Computed values

Crystal, Case, Method, Remark, "log10 of the site-normalized net reaction rate in s⁻¹ at 150 °C, with competing channels neglected", "log10 of the site-normalized net reaction rate in s⁻¹ at 250 °C, with competing channels neglected", "log10 of the site-normalized net reaction rate in s⁻¹ at 350 °C, with competing channels neglected", "log10 of the site-normalized net reaction rate in s⁻¹ at 450 °C, with competing channels neglected"
alpha-cristobalite SiO2(101) with 4.9 surface hydroxyls per nm² present as single silanols, "reaction O-H* + RuO4 → O-RuO3(OH)*, supercell area 1.63 nm², p_gas = 10 Pa", transition-state theory on optB88-vdW//r²SCAN+rVV10, "r2SCAN+rVV10 missed its lab check on sticking probabilities; the product can fall back, so it assumes a further step that takes 1 s", -19.0, -17.7, -16.8, -16.2